| formula | space group | case | functional | remark | result |
|---|---|---|---|---|---|
| bare Co(0001) | - | Cl atom (bonded to Al, and to Co of the surface; one of 3 alike) of intact adsorbed AlCl3, coverage 1.19 per nm² | r2SCAN ΔSCF on r2SCAN+rVV10 geometries | not checked against measurements; at best metastable, as a reacted form is lower | ΔBE(Cl 2p3/2) vs. Cl bonded to Al in AlCl$_3$(g) (adsorbate-free surface work function Φ added) -2.81 eV; Cl 2p3/2 BE shift, initial-state part (adsorbate-free surface WF added, reference: Cl bonded to Al in gas-phase AlCl$_3$) 0.00 eV; Cl 2p3/2 BE shift due to final-state effects, referenced to Cl bound to Al in AlCl$_3$ vapor (WF of the adsorbate-free surface added to the BE) -2.81 eV |
| monoclinic ZrO2 | P21/c | Ti on Zr's site next to a vacancy of O, charge -1, spin 1/2, on the O site with 3 Zr at a mean 2.09 Å, about C1 symmetry, nucleus: Ti with 6 O at 2.04 to 2.40 Å, part of the defect and with the most spin | r2SCAN on HSE06 geometries | transition-metal guests' couplings missed their lab check; much of the isotropic part may be the PAW potential's error; the orbital term is left out, and may be large; in a test radical the isotropic part was over 25% off the all-electron value | A$_{iso}$(⁴⁷Ti) -8.90 MHz |